Computed values

cubic cadmium (Fm-3m, cubic) | r2SCAN+rVV10 | density ρ: 8.83 g/cc | cohesive energy per atom: 1.31 eV/atom | DOS at EF: 0.337 per eV per atom; vs measured: Cd (P63/mmc): cohesive energy = 1.16 eV per atom (sublimation energy); Cd (hcp, P63/mmc): density = 8.7 g/cm³
orthorhombic Zr₄BeSiB₆ (Pmm2, orthorhombic) | r2SCAN | density ρ: 5.71 g/cc | ΔE vs. competing phases: 108 meV per atom | cohesive energy per atom: 6.58 eV/atom | DOS at EF: 0.12 per eV per atom
Ti2W (P-3m1) | r2SCAN | density ρ: 9.48 g/cc | ΔE vs. competing phases: 47 meV per atom | DOS at EF: 1.02 per eV per atom
cubic Sc₂Mg₂O (Fd-3m, cubic) | r2SCAN+rVV10 | density ρ: 2.48 g/cc | ΔE vs. competing phases: 24 meV per atom | cohesive energy per atom: 4.29 eV/atom | DOS at EF: 0.49 per eV per atom